Computed values

* isolated neutral Sc–Ta atom pair, lowest electronic state found, head-on collision, vs. center-of-mass energy: scalar-relativistic PBE0 (remark: not checked against measurements) minimum internuclear distance at a collision energy of 300 eV 0.838 Å, minimum internuclear distance at a collision energy of 1000 eV 0.613 Å, minimum internuclear distance at a collision energy of 3000 eV 0.4378 Å
* the gas-phase ion-pair formation e⁻ + C2F3Br → C2F3⁺ + Br⁻ + e⁻, parent molecule: bromotrifluoroethylene: CCSD(T)//ωB97X-D3(BJ) (remark: not checked against measurements; a ground state's spin is unsure) thermochemical threshold Eth(0 K) 10.31 eV